DFT results

[r2SCAN+rVV10] BiSc3S6 (P21/m): heat of formation = -1.74 eV/atom
[DFT (PBEsol)] Ba3Pd6Pb5 (Immm): heat of formation = -0.51 eV/atom
[r2SCAN meta-GGA] TiW2Si6 (I4/mmm): heat of formation = -0.34 eV/atom
[r2SCAN+D4] dimorphite (As4S3): heat of formation = -0.13 eV/atom
[r2SCAN meta-GGA] ErMn2Ge2 (I4/mmm): heat of formation = -0.56 eV/atom
[HSE06 hybrid DFT] Rb2MnF6 (P63mc): heat of formation = -2.80 eV/atom
[r2SCAN meta-GGA] Ca2(O2)Cl2 (C2/m): heat of formation = -2.36 eV/atom
[r2SCAN0] BaZnO2 (P3121): heat of formation = -2.29 eV/atom
[rev-vdW-DF2] Sc5Bi4Te (I4/m): heat of formation = -0.83 eV/atom
[r2SCAN meta-GGA] Fe5Zn4 (I4/mmm): heat of formation = 0.01 eV/atom
[HSE06 hybrid DFT] BaLaGaO4 (Cmc21): heat of formation = -2.73 eV/atom
[r2SCAN+rVV10] Cs2InH5 (P4/mmm): heat of formation = -0.19 eV/atom
[r2SCAN+U+rVV10] Gd2MoO6 (C2/c): heat of formation = -3.12 eV/atom
[r2SCAN meta-GGA] Ti3PbN (Cmcm): heat of formation = -0.94 eV/atom
[HSE06 hybrid DFT] langasite-type Sr3Ga3NbSi2O14: heat of formation = -2.75 eV/atom
[HSE06 hybrid DFT] SrSn2P2 (R-3m): heat of formation = -0.55 eV/atom